NbI2Cl2 in Immm by TASK -> TASK-calculated energy separation between the lowest direct gap and the fundamental gap 0.00 eV